1. purple plague (gold dialuminide) (Fm-3m), under biaxial strain of +2.4% in the (001) plane, other dimensions fixed: DFT-r2SCAN mean nearest-neighbour distance 2.644 Å, shortest Al–neighbor distance in the first coordination shell 2.644 Å, longest Al–neighbour distance in the first coordination sphere 2.644 Å
2. SrThCl6 (R-3): DFT-HSE06 computed Eg (direct) 6.659 eV